Calculations on P replacing Se (site 1 of 3) in Hg4MgSe5 [F222] (1/15 substitution) with HSE06 yield a theoretical largest energy gap near the Fermi level of 0.341 eV and a theoretical gap between the highest occupied and lowest unoccupied levels of 0.000 eV.
With HSE06, we obtain for the (001) face of Ga2Pt4Sr [P42/mnm] (8.0 Å thick film) (remark: doubtful: it includes the strain energy of another functional's geometry) a surface energy γ of 1.5 J/m^2.
With HSE06, we obtain for the (001) face of Ag6YMg5 [P2/m] (7.1 Å thick film) (remark: doubtful) an average DOS within approximately ±0.2 eV of the Fermi level of 0.499 states/eV per atom.
With r2SCAN+rVV10, we obtain for the (110) face of Al2InNi3 [P4/mmm] (8.3 Å thick film) a workfunction of 4.7 eV.
Calculations on Mg replacing Bi (8-fold site) in Bi2RhCa [P4/nmm] (1/16 substitution) with rev-vdW-DF2 yield an average DOS within approximately ±0.4 eV of the Fermi level of 0.588 states/eV per atom.
Calculations on neutral antisite As on the Sb sublattice in Sc2AsSb [P63/mmc] (32-atom host supercell) with PBEsol (remark: doubtful) yield an average DOS within approximately ±0.4 eV of the Fermi level of 0.280 states/eV per atom.
With PBEsol, we obtain for the (11-20) surface of MgHg3S3Se [R3m] (8.3 Å film) an ionisation energy of 5.7 eV.
With PBEsol+DMFT, we obtain for the (100) face of MnTl2SiSe4 [I-42m] (11.9 Å thick film) (remark: not the ground state) a theoretical bandgap of 1.1 eV.
Calculations on Ti2Sn3S4Se6 [P1] with optB86b-vdW yield a theoretical largest energy gap near the Fermi level of 0.242 eV and a theoretical gap between the highest occupied and lowest unoccupied levels of 0.242 eV.
With r2SCAN+D4, we obtain for Zn2Cd6S2AsSe5 [Pm] (short dopant–dopant distance) (remark: doubtful: it includes the strain energy of another functional's geometry) an energy change ΔE on forming the pair from isolated defects of -0.292 eV.
With PBEsol, we obtain for the (110) face of Al4Ni3Ru [P4/mmm] (10.4 Å thick film) a workfunction of 4.9 eV.
With PET-OMAD-S (machine-learned potential), we obtain for Nb3TaS8 [Immm] (remark: doubtful: the cell is unstable against strain in DFT) a bulk modulus K of 113 GPa.
With PBEsol, we obtain for Ir3Fe4 [I4/mmm] an average DOS within approximately ±0.4 eV of the Fermi level of 1.111 states/eV per atom, a spin polarisation in the vicinity of the Fermi level of -6.22 % and a highest spin magnetic moment among all atomic sites of 2.448 μ_B.
With PET-OMat-S (machine-learned potential), we obtain for CuZnCdInS4 [I-4] a cell volume per atom of 22 Å3/atom.
With mBEEF, we obtain for the (110) face of SnNiSc [F-43m] (8.6 Å thick film) (remark: doubtful: it includes the strain energy of another functional's geometry) a surface energy γ of 1.4 J/m^2.
Calculations on a neutral Ru-on-La antisite in SrLaRu2Si2 [P4mm] (24-atom cell, from the pure elements) with r2SCAN yield a defect formation enthalpy ΔH_f of 4.0 eV.
With r2SCAN, we obtain for the (100) face of TiK2F5 [Immm] (4.0 Å thick film) an average nearest-neighbour interatomic distance of 2.059 Å, a distance between the top and bottom atomic planes of the slab of 3.518 Å and a separation of the closest pair of atoms of 1.832 Å.
With PBEsol, we obtain for neutral antisite Al on the Mo sublattice in AlMo2W [Fm-3m] (32-atom simulation cell, with respect to the elemental phases) a defect formation enthalpy ΔH_f of -0.1 eV.
Calculations on the (10-10) surface of Zr2MoB6 [P6/mmm] (18.6 Å film) with SG4 (remark: doubtful: it includes the strain energy of another functional's geometry) yield a surface energy γ of 3.1 J/m^2.
Calculations on NiCu3Ca4Si8 [C2/m] with PBEsol yield a longitudinal sound velocity v_l (polycrystalline) of 5.925 km s⁻¹, a polycrystalline transverse sound velocity of 3.239 km s⁻¹ and an elastic-constant Debye temperature T_D of 413.4 K.
With evGW0@r2SCAN, we obtain for InAl3GaSb5 [Cm] (remark: doubtful) an absorption index k at 589 nm of 0.205.
Calculations on P substituting for C (site 3 of 3) in Hf4NbC5 [R-3m] (1 in 20) with r2SCAN+D3(BJ) yield an average DOS within approximately ±0.4 eV of the Fermi level of 0.203 states/eV per atom.
With PET-OMat-S (machine-learned potential), we obtain for Pt2CoPdNi4Si4 [I4mm] an enthalpy of formation of -0.6 eV per atom.
With r2SCAN+rVV10, we obtain for Al7Rh8Sb [Fd-3m] (two widely spaced dopants) an average DOS within approximately ±0.4 eV of the Fermi level of 0.522 states/eV per atom.